[rev-vdW-DF2] Co(acac) adsorbed on Co/Si-terminated CoSi2(110), acac: acetylacetonate: longest intra-adsorbate C-O bond length = 1.44 Å, Co-C bond length of the adsorbed species = 2.10 Å